First-principles data

When a surface Ru atom (bonded to 2 H, 6 Al and 4 Ru, and to B of the adsorbate; 0.3 Å above the adsorbate-free surface's top heavy atom) beside intact adsorbed B2H6 on clean RuAl(110) (θ = 1.00 nm⁻²) is calculated with RPBE ΔSCF on r2SCAN+rVV10 geometries (remark: its lab check passed, but had no case like this; at best metastable, as a reacted form is lower), the Ru 3d5/2 binding energy shift relative to the substrate peak is 0.44 eV.